First-principles data

Compound	Symmetry	Case	Theory	Remark	Result
Cs2CaCd2Se4	C2/m	-3% biaxial strain in the (010) plane	r2SCAN meta-GGA	-	lattice constant a 16.07 Å; lattice constant b 4.475 Å; lattice constant c 8.203 Å; density 5.011 g/cm³; mean distance to the nearest neighbour 2.883 Å; shortest distance from Cd to its first shell of neighbours 2.568 Å
HfSnO$_4$	I4$_1$/amd, tetragonal	-	DFT (PBEsol)	-	volume 12.9 Å³ per atom
MoAgNi$_2$	Pmm2, orthorhombic	-	BLYP	-	density of states within about 0.2 eV of the Fermi level 1.091 states/eV per atom; mean Fermi velocity 2.523 10⁵ m/s
Ti3C2Ga	P63/mmc	-	PET-OMAD-S (machine-learned potential)	-	volume 12.2 Å³ per atom
ZnPt$_2$In	Pmm2, orthorhombic	on the lattice of MgPt2In	BLYP	-	density of states within about 0.2 eV of the Fermi level 0.317 states/eV per atom; mean Fermi velocity 9.772 10⁵ m/s
CsRb2Ir3S6	Cm	-2% biaxial strain in the (001) plane	DFT (PBEsol)	without LO-TO splitting	highest zone-center phonon frequency 384 cm⁻¹
Al$_2$PAs	P3m1, trigonal	at 2 GPa	DFT (PBEsol)	-	volume 21.2 Å³ per atom
Zr$_2$AlC	P6$_3$/mmc, hexagonal	on the lattice of Ta2AlC	DFT (PBEsol)	-	density of states within about 0.2 eV of the Fermi level 0.707 states/eV per atom
Ba$_2$MgCd$_3$Ge$_4$	C222, orthorhombic	+1% biaxial strain in the (001) plane, other dimensions held	HSE06 hybrid DFT	-	density of states within about 0.2 eV of the Fermi level 0.248 states/eV per atom; energy relative to the unstrained cell 1.714 meV/atom; mean in-plane stress, positive in tension 1.051 GPa
YFCl$_2$	C2/c, monoclinic	-	rev-vdW-DF2	-	volume 20.2 Å³ per atom
N$_2$H$_8$AtCl	F$\bar{4}$3m, cubic	-	DFT (PBEsol)	-	volume 11.7 Å³ per atom
IrCsS2	P6_3/mmc	-	B3LYP	-	calculated band gap 2.61 eV